First-principles data

Calculations on Li4Ba3P4 in Immm with DFT (r2SCAN) yield a conduction-band effective mass of 0.54 m_0.
With r²SCAN+rVV10, we obtain for trigonal Ca₂RaAs₂ in P3̄m1 a conduction-band effective mass of 0.60 m_0.